Computed values

[r2SCAN] CsBiInCl6 (space group F-43m): net magnetic moment μ = 0.0 Bohr magnetons per atom
[r²SCAN+rVV10] CsMnP (space group P4/nmm): net magnetic moment μ = 0.0 Bohr magnetons per atom
[PBEsol] Nb2O3F3 (space group I2_13): net magnetic moment μ = 0.0 Bohr magnetons per atom
[r2SCAN] Ta9Ir8AuGa2Ge7 (space group Imm2): net magnetic moment μ = 0.0 Bohr magnetons per atom
[HSE06] Be2AlPN4 (space group P-4m2): net magnetic moment μ = 0.0 Bohr magnetons per atom
[r²SCAN+rVV10] HgGa2Si6S2 (space group P-3m1): net magnetic moment μ = 0.0 Bohr magnetons per atom
[r2SCAN] ErMg2SeS2 (space group P-3m1) (remark: 4f moments left out): net magnetic moment μ = 0.0 Bohr magnetons per atom
[r2SCAN] CrTiO2N (space group P-1): net magnetic moment μ = 0.0 Bohr magnetons per atom
[r2SCAN] Pb4TiGe3O12 (space group R3m): net magnetic moment μ = 0.0 Bohr magnetons per atom
[r2SCAN] LaSb2O (space group Pmn2_1): net magnetic moment μ = 0.0 Bohr magnetons per atom
[r2SCAN] Li5AgB6C6 (space group R-3m): net magnetic moment μ = 0.0 Bohr magnetons per atom
[r²SCAN+U] YCr(BO3)2 (space group R-3) (remark: the magnetic order is undecided): net magnetic moment μ = 0.3 Bohr magnetons per atom
[r2SCAN] W3B5 (space group P-62m): net magnetic moment μ = 0.0 Bohr magnetons per atom
[HSE06] Si3B2C6 (space group R-3c): net magnetic moment μ = 0.0 Bohr magnetons per atom
[r2SCAN] Hf2Ta2C2AsP (space group P3m1): net magnetic moment μ = 0.0 Bohr magnetons per atom
[r2SCAN] Cs3SrSiS4Br (space group P2_1/c): net magnetic moment μ = 0.0 Bohr magnetons per atom
[r²SCAN+rVV10] HfOCl2 (space group Immm): net magnetic moment μ = 0.0 Bohr magnetons per atom
[r2SCAN] Mn5FeGa2 (space group P-4m2): net magnetic moment μ = 0.4 Bohr magnetons per atom
[OFR2] Mn2OsGa (space group F-43m): net magnetic moment μ = 0.3 Bohr magnetons per atom
[r²SCAN+rVV10] PbHfN2 (space group R-3m): net magnetic moment μ = 0.0 Bohr magnetons per atom
[r2SCAN] Lu2Cu3Zn8Al6 (space group R-3m): net magnetic moment μ = 0.0 Bohr magnetons per atom
[r²SCAN0] Rb3Ba2ReO4(AsO4)2 (space group I41/acd): net magnetic moment μ = 0.0 Bohr magnetons per atom
[r²SCAN+U] NdCuO3 (space group Pnma) (remark: 4f moments left out): net magnetic moment μ = 0.0 Bohr magnetons per atom
[r²SCAN+rVV10] La2RuCN2 (space group Immm) (remark: the magnetic order is undecided): net magnetic moment μ = 0.0 Bohr magnetons per atom